formula	space group	theory	remark	result
hexagonal Zr(10-11) grown on cubic HoTe(100)	-	r2SCAN+rVV10	-	ideal work of separation (W_sep) 2.01 J m-2; minimum atom–atom distance between film and substrate 2.97 Å; contact potential difference Φ(Zr) − Φ(HoTe) 0.630 eV
In0.0625Ga0.9375P0.1875Sb0.8125/CdSe heterojunction on Cd0.75Mg0.25Se(110)	-	HSE06 + spin-orbit coupling	-	valence band lineup (In0.0625Ga0.9375P0.1875Sb0.8125 measured from CdSe) 1.35 eV; calculated energy gap of In0.0625Ga0.9375P0.1875Sb0.8125 0.471 eV; calculated energy gap of CdSe 1.38 eV
cubic CdSe(100)/tetragonal BiOI(001) heterojunction	-	r2SCAN+rVV10 with HSE06 band edges	-	valence band lineup (CdSe measured from BiOI) 1.35 eV; conduction band lineup (CdSe measured from BiOI) 0.730 eV
Ag2GaAlTe4	I-4	DD-r2SCANH with spin-orbit coupling	-	lowest direct band-to-band transition energy minus band gap in DD-r2SCANH 0.00 eV
monoclinic ZnWO4(110)/trigonal Se(10-10) heterojunction	-	r2SCAN+rVV10 with HSE06 band edges	-	valence band lineup (ZnWO4 measured from Se) -3.29 eV; conduction band lineup (ZnWO4 measured from Se) -0.518 eV
amorphous Sr0.6P0.4O1.6 on 4H-SiC	-	r2SCAN with hybrid band edges	a learned potential made the glass; this method failed a lab check: barrier for electrons	electron injection barrier 2.14 eV
Fm-3m LaS(100) on P-3m1 BaMg2Sb2(0001)	-	r2SCAN+rVV10	this method failed a lab check: work of separation	ideal work of separation (W_sep) 0.976 J m-2
a-Al2O3 covered by BaIn	-	r2SCAN with HSE06 band edges	a learned potential made the glass; doubtful	p-SBH 5.04 eV